Simulation summary

HISS predicts that a Si vacancy near the interface of SiO2 on 4H-SiC(11-20) (4-fold C-coordinated site in 4H-SiC, 6.8 Å away from interface 2) (remark: one site in one model; a metastable level in HSE06; the defect moves or rebonds away from this site; the same calculation in HSE06 missed its lab check) has an E_t − E_v (+1/-1), 4H-SiC of 2.18 eV.